Calculated properties

## Li$_2$SnO$_3$ in Cmmm, +2.4% uniaxial strain along [100]
rigid-ion Morse (force field) results
frequency of the lowest Γ-point optical mode (negative values denote imaginary frequencies): 202.1 cm⁻¹

## Cr2AlGaS6 in Cm
r2SCAN+rVV10 results
net spin moment: 0.60 μ_B/atom

## Ir5Ni in P4/mmm
PET-OMat-S (machine-learned potential) results
remark: without LO-TO splitting
highest Γ-point phonon frequency: 243 cm⁻¹

## Ba2STe in P4/mmm
vdW-DF-C09 results
frequency of the lowest Γ-point optical mode (negative values denote imaginary frequencies): 41.20 cm⁻¹

## orthorhombic SiSe$_2$ in Ibam
HSE06+D3(BJ) results
calculated E$_g$^dir: 2.926 eV

## CaLuS$_2$ in P6$_3$/mmc
r2SCAN meta-GGA results
heat of formation: -2.24 eV per atom

## NaIrS2 in P3m1
TASK results
directionally averaged hole effective mass (harmonic mean): 1.004 m0

## Cu$_2$Sn$_3$ in P-3m1
PET-OMAD-S (machine-learned potential) results
heat of formation: 0.07 eV per atom

## LiCa$_2$AgI$_6$ in R3
PET-MAD-S 1.6 (machine-learned potential) results
V/N: 35.9 Å3/atom

## Rb$_2$ZrCl$_6$ in R-3, +1.2% biaxial strain in the (11-20) plane
HSEsol results
calculated E$_g$^dir: 4.780 eV

## TiSn3S3Se5 in P3m1, +0.8% uniaxial strain along [1-100]
rVV10 results
frequency of the lowest Γ-point optical mode (negative values denote imaginary frequencies): 15.35 cm⁻¹

## BaPdBi$_2$O$_6$ in R3
BEEF-vdW results
average electron effective mass: 1.81 m0